Simulation summary

r²SCAN run on Nb4MnBa6O18(0001) slab [R-3m], on: anion finished: E_ads(H) on an anion = -1.14 eV
r²SCAN run on MgPbTeO6(100) slab [P4_2nm], on: anion finished: E_ads(H) on an anion = -2.00 eV
r²SCAN run on Nb4Na11O16(110) slab [C2/m] finished: E_ads(H) on an anion = -2.63 eV
r²SCAN run on Nb9Ta3Ga2Sc9CoO48(010) slab [P1] finished: E_ads(H) on an anion = -1.51 eV
r²SCAN run on ScBiO4(11-1) slab [P2/c], on: anion finished: E_ads(H) on an anion = -2.54 eV
r2SCAN+U run on Ti3GaO8(201) slab [P-1], on: anion finished: E_ads(H) on an anion = -1.50 eV
r²SCAN run on VCoLa2O6(010) slab [P2_1/c], on: anion finished: E_ads(H) on an anion = -0.54 eV
r²SCAN run on IrBa5O8(10-1) slab [P-1], on: anion finished: E_ads(H) on an anion = -1.30 eV
r2SCAN+U run on NiMgY2O6(11-2) slab [P2_1/c], on: anion finished: E_ads(H) on an anion = -2.80 eV
r²SCAN run on Mo3MgPbO12(001) slab [P2_1/c], on: anion finished: E_ads(H) on an anion = -1.65 eV
r2SCAN+U run on V7SiO20(100) slab [P-1], on: anion finished: E_ads(H) on an anion = -3.05 eV
r²SCAN run on Sr5MoO8 [Pnnm], (010) surface, on: anion finished: E_ads(H) on an anion = -0.61 eV
r²SCAN run on Al3NiSi2O10(110) slab [Pnn2] finished: E_ads(H) on an anion = -1.49 eV
r²SCAN run on Cu2Ag2TeO6(110) slab [C2/m] finished: E_ads(H) on an anion = -0.63 eV
r2SCAN+U run on pyrochlore V2Lu2O7(211) slab [Fd-3m], on: anion finished: E_ads(H) on an anion = -1.15 eV
r²SCAN run on MgFe2O4 [P4122], (001) surface, on: anion finished: E_ads(H) on an anion = -1.74 eV